First-principles data

CuS2O7 [#2] was studied in DFT (r2SCAN) (remark: doubtful: it includes the strain energy of another functional's geometry), where its enthalpy of formation equals -1.26 eV/atom. W2VO6 [P42/mnm] was studied in PBEsol+SOC, where its net magnetization equals 0.22 μ_B/atom. Ge3SSe3Te2 [#156] (-3.6% biaxial strain in the (0001) plane) was studied in HSE06+D3(BJ), where its calculated E_gap equals 0.00 eV. Within rev-vdW-DF2, Mo3S4Se2 [#8] (at 6 GPa) (remark: doubtful) is found to have an electron band mass of 0.54 m_0. Within DFT (r2SCAN), CuZnHgBSe4 [#82] (+0.5% uniaxial strain along [100]) is found to have a volume per atom of 21.0 Å³/atom. Within DFT-PBEsol, Re3Fe2Ni2 [#44] (at 15 GPa) is found to have an a-axis lattice constant of 2.543 Å, a lattice parameter b of 3.650 Å, a lattice parameter c of 17.71 Å, a mass density of 15.91 g/cc, a ⟨dNN⟩ of 2.434 Å and a mean Re-site bond distance (CN = 12) of 2.577 Å. Within DFT-PBEsol, Ag2SnSTe2 [#156] is found to have a mass density of 7.389 g/cc, a ⟨dNN⟩ of 2.803 Å, an a-axis lattice constant of 4.033 Å, a lattice parameter c of 9.920 Å and a mean Ag-site bond distance (CN = 6) of 2.833 Å. Within optPBE-vdW, Pd2CuSn [Fm-3m] (at 4 GPa) is found to have an electronic DOS in a window of about ±0.2 eV centered on the Fermi energy of 0.391 states/eV per atom, an average Fermi velocity of 9.036 10⁵ m/s and a ΔH relative to P4/mmm of -28.03 meV per atom. NaHgS [#12] was studied in hybrid DFT (HSE06), where its enthalpy of formation equals -0.67 eV/atom. Within EAM (force field), PtPd2Au [#123] (+2% biaxial strain in the (001) plane) is found to have a volume per atom of 15.4 Å³/atom. Within DFT-PBEsol, BeZn4S5 [#160] is found to have a volume per atom of 18.2 Å³/atom. Within DFT (r2SCAN), YCoAlGa [#36] is found to have an enthalpy of formation of -0.52 eV/atom. CuInS2 [Fdd2] (I-42d order) was studied in GW (G₀W₀@HSE06), where its calculated E_gap equals 0.98 eV. In experiments on CuInS2 (chalcopyrite, I-42d), the band gap is 1.53 eV (300 K). Sc2PAlO6 [R3] was studied in SevenNet-l3i5 (machine-learned potential), where its frequency of the lowest Γ-point optical mode (negative values denote imaginary frequencies) equals 153.3 cm-1. Within GW (G₀W₀@r²SCAN), B8 BeSe (at 6 GPa) is found to have a calculated E_gap of 1.00 eV. When BeSe (F-43m) at ambient pressure is measured, the band gap is 4.0 eV. Within HSE06+D3, CH4N2Te [#62] is found to have a calculated E_gap of 3.65 eV. Sr3Ir [#182] was studied in hybrid DFT (HSE06), where its elastic tensor component C33 equals 42.64 GPa, its elastic tensor component C44 equals 14.33 GPa, its Poisson's ratio νH in the Hill approximation equals 0.254, its vL (polycrystal) equals 2.911 km/s, its polycrystalline shear wave velocity equals 1.672 km/s and its Debye temperature from elastic wave velocities equals 160.8 K. Within DFT (r2SCAN), Fe2OsB3 [R32] is found to have an enthalpy of formation of -0.02 eV/atom. C50H60N4S2 [P-1] was studied in PET-OMat-S+D3(BJ) (machine-learned potential), where its frequency of the lowest Γ-point optical mode (negative values denote imaginary frequencies) equals 23.66 cm-1. ZrTaSi [P-62m] was studied in DFT (r2SCAN), where its enthalpy of formation equals -0.69 eV/atom. Within DFT (r2SCAN), Hf2C [#164] (on the lattice of Ta2C) is found to have a Debye temperature from elastic wave velocities of 382.8 K. Within DFT (LDA), HfPtS3Te [#156] (remark: doubtful: it includes the strain energy of another functional's geometry) is found to have an enthalpy of formation of -1.01 eV/atom. Within hybrid DFT (HSE06), NbNi7 [#225] (remark: doubtful: the cells may be in different spin or electronic states, so their differences needn't come from the stated change) is found to have a net magnetization of 0.61 μ_B/atom. LiRhSe2 [R-3m] was studied in DFT-PBEsol, where its direction-averaged hole mass mh (harmonic mean) equals 1.796 m_0. monoclinic LaTaO4 [#14] was studied in WC (remark: doubtful: it includes the strain energy of another functional's geometry), where its enthalpy of formation equals -3.37 eV/atom. Within DFT-PBEsol, Ta2MoPd9 [#123] is found to have a volume per atom of 15.0 Å³/atom. Within PET-OMat-S (machine-learned potential), Fe3Co4Si [I4/mmm] (remark: without LO-TO splitting) is found to have a top zone-centre optical mode of 320 cm-1. Within PET-OMAD-S (machine-learned potential), KNaZnCdSbAs [#156] is found to have a volume per atom of 27.1 Å³/atom. Within MS-B86bl, Co2FeNi6 [#12] is found to have a calculated E_gap of 0.00 eV. Ni3Cu7 [#12] (+3% biaxial strain in the (010) plane) was studied in DFT-PBEsol, where its electronic DOS in a window of about ±0.2 eV centered on the Fermi energy equals 0.639 states/eV per atom, its total energy per atom referenced to zero strain equals 8.360 meV per atom and its average in-plane stress (σxx + σyy)/2 (tensile > 0) equals 3.587 GPa. Within vdW-DF2, MgInVCl6 [#149] is found to have an electronic DOS in a window of about ±0.2 eV centered on the Fermi energy of 0.589 states/eV per atom, a spin polarisation in the vicinity of the Fermi level of 99.80 % and a largest single-site spin moment (m_max) of 1.990 Bohr magnetons. Within DFT-PBEsol, MnFeCo3Pt3 [#99] is found to have a net magnetization of 1.41 μ_B/atom.